{"formula": "wurtzite ZnO", "sg": "P63mc", "case": "Ir on Zn's site, charge +1, spin 1, about Cs symmetry, nucleus: Ir with 5 O at 2.01 to 2.14 Å, part of the defect and with the most spin", "xc": "HSE06", "remark": "transition-metal guests' couplings missed their lab check; much of the isotropic part may be the PAW potential's error; the PAW potential made test molecules' isotropic parts too large; the orbital term is left out, and may be large; the isotropic part lacks core polarization; in a test radical the isotropic part was over 25% off the all-electron value", "isotropic ¹⁹³Ir hyperfine coupling a [MHz]": -45.7}
{"formula": "4H-carborundum", "case": "Ir-on-Si substitution, 4H polytype, charge 0, spin 1/2, on the hexagonal site of Si, about Cs symmetry, nucleus: Ir with 4 C at 1.99 to 2.05 Å, part of the defect and with the most spin", "xc": "DD-PBE0 on HSE06 geometries", "remark": "transition-metal guests' couplings missed their lab check; much of the isotropic part may be the PAW potential's error; the PAW potential made test molecules' isotropic parts too large; the orbital term is left out, and may be large; the isotropic part lacks core polarization", "isotropic ¹⁹³Ir hyperfine coupling a [MHz]": -30.0}
{"formula": "bixbyite indium sesquioxide", "case": "Ir-on-In substitution, charge +3, spin 3/2, on the In site with 6 O at a mean 2.18 Å, about S6 symmetry, nucleus: Ir with 6 O at 1.93 Å, part of the defect and with the most spin", "xc": "HSE06", "remark": "transition-metal guests' couplings missed their lab check; much of the isotropic part may be the PAW potential's error; the PAW potential made test molecules' isotropic parts too large; the orbital term is left out, and may be large; the isotropic part lacks core polarization; in a test radical the isotropic part was over 25% off the all-electron value", "isotropic ¹⁹³Ir hyperfine coupling a [MHz]": -65.7}
{"formula": "cubic diamond (carbon)", "case": "substitutional Ir, charge 0, spin 1/2, about C3v symmetry, nucleus: Ir with 12 C at 1.84 to 2.58 Å, part of the defect and with the most spin", "xc": "DD-PBE0 on HSE06 geometries", "remark": "transition-metal guests' couplings missed their lab check; much of the isotropic part may be the PAW potential's error; the PAW potential made test molecules' isotropic parts too large; the orbital term is left out, and may be large; the isotropic part lacks core polarization", "isotropic ¹⁹³Ir hyperfine coupling a [MHz]": 5.84}